According to r²SCAN, an In atom (bonded to 5 O; to 4 O without the defect; 3.01 Å from the defect) at interstitial H (charge -1; as a hydroxyl; nearest metals Zn at 2.3 Å, Zn at 2.4 Å, Ga at 3.0 Å, In at 3.0 Å and Zn at 3.0 Å) in amorphous InGaZnO4 of low density (5.53 g/cm³) (remark: such values missed their lab check, which had only other elements; a learned potential made the glass; metals trap two of the electrons, and in HSE06 such forms are almost never as stable as charge +1; includes a lasting rearrangement of the glass) has an indium-115 quadrupolar coupling C_Q of 202 MHz and an electric field gradient asymmetry parameter of 0.63.